First-principles data

| Formula | Space group | Functional | Net magnetic moment [μB per atom] |
|---|---|---|---|
| orthorhombic Li2MnCl4 | Cmmm, no. 65 | HISS | 0.71 |